formula; space group; case; theory; remark; result
the transition state of the gas-phase reaction CoCp(CO)2 + SiF(OSiH3)3 → CoF(CO)2 + Si(OSiH3)3(cyclo[CHCHCHCHCH]); -; "singlet path, step 1 of 2; second reactant: a molecular model of a fluoride; surface modeled: silica"; ωB97X-D3(BJ); another of the model's groups binds in the highest saddle, which may lie too low; "Co–C distance (bond broken in the reaction) 2.05 Å; MBO of the Co–C bond that breaks in the reaction 2.18; Si–F distance (bond broken in the reaction) 1.78 Å; MBO of the Si–F bond that breaks in the reaction 0.71; r_Co–F (bond formed during the reaction) 2.23 Å; Mayer bond order of the Co–F bond formed in the reaction 0.20"
zinc-blende GaAs; No. 216; Y(Ga) defect, electrically neutral; PBEsol (partly with r²SCAN force constants) + T-matrix; "not checked against measurements; from a small supercell, whose images affect the defect strongly"; lowest phonon scattering resonance frequency (sharp or broad) from phase-shift analysis 1.3 THz